DFT results

orthorhombic InAl4SbAs4 [Imm2], (001) biaxial strain, ε = +0.5%
functional: r²SCAN
longest distance from As to its first shell of neighbours: 2.627 Å
strain normal to the (001) plane: -0.496 %